DFT results

AlBSb2 [C2/m, No. 12] was studied in rev-vdW-DF2, where its atomic volume equals 22 Å³/atom.

Within r²SCAN, TiVO4 [I-4m2] (started as Pmn21) is found to have an atomic volume of 11 Å³/atom.